DFT results

## ZrTiSi2 (space group P2_1/m, #11)
DFT-PBEsol results
elastic Debye temperature: 578.5 K

## SnSiS4 (space group I-4, #82)
DFT-r2SCAN results
elastic Debye temperature: 241.7 K

## NaK3Br4 (space group Cmmm, #65)
MACE-MPA-0 (machine-learned potential) results
elastic Debye temperature: 172.1 K

## CuMg2As2O8 (space group P-1, #2)
DFT-PBEsol results
elastic Debye temperature: 437.7 K

## HfPb2GeO8 (space group Cmm2)
DFT-PBEsol results
elastic Debye temperature: 421.2 K

## RhPdZnAl (space group P4mm, #99)
DFT-PBEsol results
elastic Debye temperature: 377.0 K

## CsLi2BiBr6 (space group R-3, #148)
DFT-PBEsol results
elastic Debye temperature: 127.5 K

## Ba4MgSe5 (space group R-3m)
DFT-PBEsol results
elastic Debye temperature: 209.3 K